compound	space group	system	functional	remark	result
theta-Al2O3	C2/m	N on O's site, charge +2, spin 1/2, on the O site with 3 Al at a mean 1.83 Å, about C1 symmetry, nucleus: O with 3 Al at 1.76 to 1.87 Å, 2.56 Å from the atom with the most spin	DD-PBE0 on HSE06 geometries	-	¹⁷O isotropic hyperfine coupling constant -7.93 MHz; A_dip(¹⁷O) (A∥ = A_iso + 2A_dip) -4.46 MHz; CQ(¹⁷O) 2.93 MHz; Voronoi spin population of the atom 0.024 electrons
ZnO	-	H_i–V_Zn complex, charge +1, spin 1, about Cs symmetry, nucleus: O with 3 Zn at 2.01 to 2.02 Å, with the most spin, mean of 2 alike	r2SCAN on HSE06 geometries	in a test radical the isotropic part was over 25% off the all-electron value	¹⁷O isotropic hyperfine coupling constant -30.8 MHz; A_dip(¹⁷O) (A∥ = A_iso + 2A_dip) -37.1 MHz
alpha-quartz SiO2	-	O_i–Ge_Si complex, charge +2, spin 1, about C1 symmetry, nucleus: O with 1 O at 1.22 Å and 1 Si at 1.93 Å, 1.22 Å from the atom with the most spin	PBEsol on HSE06 geometries	-	¹⁷O isotropic hyperfine coupling constant -23.4 MHz; A_dip(¹⁷O) (A∥ = A_iso + 2A_dip) 31.3 MHz; CQ(¹⁷O) -9.49 MHz; Voronoi spin population of the atom 0.698 electrons
monoclinic HfO2	P21/c	In on Hf's site, charge +1, spin 1, about C1 symmetry, nucleus: O with 3 Hf at 2.10 to 2.15 Å and 1 O at 2.32 Å, 5.04 Å from the atom with the most spin	r2SCAN on HSE06 geometries	a lower, rearranged state exists; in a test radical the isotropic part was over 25% off the all-electron value	¹⁷O isotropic hyperfine coupling constant -31.2 MHz; A_dip(¹⁷O) (A∥ = A_iso + 2A_dip) -26.5 MHz
monoclinic HfZrO4	#7	Al_Hf, polar orthorhombic phase, Hf and Zr in alternate (001) planes, charge +1, spin 1, about C1 symmetry, nucleus: O with 1 Al at 1.88 Å and 2 Zr at 2.06 to 2.22 Å, 2.61 Å from the atom with the most spin	HSE06	a lower, rearranged state exists	¹⁷O isotropic hyperfine coupling constant -5.59 MHz; A_dip(¹⁷O) (A∥ = A_iso + 2A_dip) -4.69 MHz; Voronoi spin population of the atom 0.058 electrons; s contribution to the site's PAW-sphere spin magnetisation 0.002 electrons; atomic p spin population ρp (PAW sphere) 0.052 electrons
β-Ga2O3	-	Co_Ga, charge +1, spin 1/2, on the Ga site with 6 O at a mean 2.00 Å, about Cs symmetry, nucleus: O with 1 Co at 1.87 Å and 2 Ga at 1.87 to 1.99 Å, 1.87 Å from the atom with the most spin, mean of 2 alike	r2SCAN on HSE06 geometries	in a test radical the isotropic part was over 25% off the all-electron value	¹⁷O isotropic hyperfine coupling constant -5.09 MHz; A_dip(¹⁷O) (A∥ = A_iso + 2A_dip) 7.05 MHz
HfSiO4	I41/amd	F on O's site, charge 0, spin 1/2, about Cs symmetry, nucleus: O with 1 Si at 1.62 Å and 2 Hf at 2.10 to 2.30 Å, 1.62 Å from the atom with the most spin, mean of 2 alike	PBEsol on HSE06 geometries	this charge is never the stable one	¹⁷O isotropic hyperfine coupling constant -37.8 MHz; A_dip(¹⁷O) (A∥ = A_iso + 2A_dip) -7.90 MHz; Voronoi spin population of the atom 0.052 electrons
monoclinic InGaZnO4	#10	V_Zn–Sn_In complex, Ga and Zn ordered in rows, charge 0, spin 1/2, on the In site with 6 O at a mean 2.19 Å, about C1 symmetry, nucleus: O with 2 Ga at 1.87 to 2.17 Å and 2 Zn at 2.00 to 2.02 Å, 2.53 Å from the atom with the most spin	DD-PBE0 on HSE06 geometries	this charge is never the stable one	¹⁷O isotropic hyperfine coupling constant -12.5 MHz; A_dip(¹⁷O) (A∥ = A_iso + 2A_dip) -13.9 MHz; CQ(¹⁷O) -2.80 MHz; Voronoi spin population of the atom 0.076 electrons
monoclinic ZrO2	-	Ge_Zr, charge -1, spin 1/2, about C1 symmetry, nucleus: O with 3 Zr at 2.10 to 2.20 Å, 2.47 Å from the atom with the most spin	HSE06	this charge is never the stable one	¹⁷O isotropic hyperfine coupling constant -34.0 MHz; A_dip(¹⁷O) (A∥ = A_iso + 2A_dip) -7.64 MHz; CQ(¹⁷O) -0.72 MHz; asymmetry parameter of the electric-field-gradient (EFG) tensor 0.79; Voronoi spin population of the atom 0.057 electrons; s contribution to the site's PAW-sphere spin magnetisation 0.004 electrons